Simulation summary

| Compound | Case | Theory | Remark | Calculated centre of gravity of the majority-spin impurity band in the band gap above the top of the valence band [eV] | Calculated onset of the in-gap majority-spin impurity band (VBM set to zero) [eV] | Calculated majority-spin in-gap impurity band maximum above the valence band edge [eV] | Electron occupancy of the in-gap impurity band in the majority-spin channel [%] | Re character of the majority-spin in-gap impurity band [%] | Contribution from the neighbours of Re to the impurity band in the band gap (majority spin) [%] |
|---|---|---|---|---|---|---|---|---|---|
| 2H-MoSe<sub>2</sub> (P63/mmc) substitutionally doped with rhenium to 3.2×10²⁰ cm⁻³ (2% of the molybdenum sites) | bulk layered crystal, periodic array of neutral dopants, at the undoped r2SCAN+rVV10 lattice, no spin-orbit coupling | TASK on r2SCAN+rVV10 geometries | not checked against measurements; its carriers are neither clearly free nor bound | 1.17 | 1.11 | 1.22 | 68 | 22 | 6 |